First-principles data

Y4CoRu [#15]
functional: r²SCAN
absolute value of eQV_zz/h at the ruthenium nucleus: 54.5 MHz
Ru NQR frequency ν_NQR (highest line): 16.3 MHz

Sc2NiIn2Sn4 [#65]
functional: r²SCAN
absolute value of eQV_zz/h at the nickel nucleus: 2.18 MHz
Ni NQR frequency ν_NQR (highest line): 1.11 MHz
main component Vzz of the EFG tensor at In: 5.99 ×10²¹ V/m²
(Vxx − Vyy)/Vzz at the In site: 0.34
absolute value of eQV_zz/h at the indium nucleus: 112 MHz
In NQR frequency ν_NQR (highest line): 18.5 MHz

Li2EuSiO4 [#121]
functional: r²SCAN
absolute value of eQV_zz/h at the europium nucleus: 9.37 MHz
Eu NQR frequency ν_NQR (highest line): 2.81 MHz
main component Vzz of the EFG tensor at Si: -0.22 ×10²¹ V/m²
(Vxx − Vyy)/Vzz at the Si site: 0.00
main component Vzz of the EFG tensor at O: 3.56 ×10²¹ V/m²
(Vxx − Vyy)/Vzz at the O site: 0.04

YAgIn [#194]
functional: r²SCAN
absolute value of eQV_zz/h at the indium nucleus: 348 MHz
In NQR frequency ν_NQR (highest line): 58.0 MHz

ScZrN2 [R-3m]
functional: r²SCAN
absolute value of eQV_zz/h at the zirconium nucleus: 2.28 MHz
Zr NQR frequency ν_NQR (highest line): 0.685 MHz
main component Vzz of the EFG tensor at N: -0.01 ×10²¹ V/m²

Nb2MoTe6 [C2/m]
functional: r2SCAN+rVV10
absolute value of eQV_zz/h at the molybdenum nucleus: 5.00 MHz
Mo NQR frequency ν_NQR (highest line): 1.43 MHz

ScZrIn6 [#123]
functional: r²SCAN
absolute value of eQV_zz/h at the zirconium nucleus: 4.45 MHz
Zr NQR frequency ν_NQR (highest line): 1.33 MHz

BaNiRuP2 [#119]
functional: r²SCAN
absolute value of eQV_zz/h at the nickel nucleus: 0.789 MHz
Ni NQR frequency ν_NQR (highest line): 0.394 MHz
main component Vzz of the EFG tensor at Ru: -0.73 ×10²¹ V/m²
(Vxx − Vyy)/Vzz at the Ru site: 0.00
absolute value of eQV_zz/h at the ruthenium nucleus: 8.08 MHz
Ru NQR frequency ν_NQR (highest line): 2.42 MHz